We ran r2SCAN meta-GGA on an In atom (bonded to 5 O; 3.41 Å from the defect) at interstitial H (charge -1; as H on metal; nearest metals Zn at 1.7 Å, In at 1.9 Å, In at 3.4 Å, Zn at 3.5 Å and Ga at 3.5 Å) in low-density a-InGaZnO4 model with ρ = 4.75 g·cm⁻³ (remark: such values missed their lab check, which had only other elements; a learned potential made the glass; usually not the lowest form at this charge; includes a lasting rearrangement of the glass) and found that its quadrupole coupling C_Q of ¹¹⁵In is 402 MHz and its field-gradient asymmetry η is 0.50.